Calculated properties

crystal & case & method & remark & log10 of the forward prefactor in s⁻¹ at 250 °C, with the adsorbed state as the initial state & log10[k(250 °C)/s⁻¹] for the adsorbed precursor state reacting \\
\hline
clean (0001) facet of Ru & reaction RuO4 → RuO3* + O* at a full inhibitor layer of hexanethiol (bound by HexSH → C6H13S* + ½ H2; 5.7 per nm²), less one molecule per cell,, 1.57 nm² slab cell, gas phase at 10 Pa & transition-state theory on r2SCAN+rVV10 & not checked against measurements; an unconfirmed saddle; with estimated vibrations & 13.2 & 12.5 \\
non-crystalline SiO$_{2}$ with 4.1 surface OH groups per square nanometer & reaction O-H* + RuO4 → O-RuO3(OH)* at a full inhibitor layer of benzotriazole (bound by benzotriazole + OH* → C6H4N3* + H2O; 2.1 per nm²), less one molecule per cell,, 1.45 nm² slab cell, gas phase at 10 Pa & transition-state theory on r2SCAN+rVV10 & not checked against measurements; one patch of a glass that a learned potential made; the reference layer relaxed to a lower form; the slab has a lower form; with estimated vibrations & 11.2 & 0.1 \\
clean (110) facet of W & reaction [C2H5O]* + Hf(OtBu)4 → OtBu* + [C2H5O]Hf(OtBu)3 (Hf(OtBu)4 = tetrakis(tert-butoxo)hafnium) at a full inhibitor layer of ethanol (bound by EtOH → C2H5O* + ½ H2; 6.7 per nm²), 1.48 nm² slab cell, gas phase at 10 Pa & transition-state theory on r2SCAN+rVV10 & not checked against measurements; from a constrained structure, not a true saddle; with estimated vibrations & 9.7 & -39.5 \\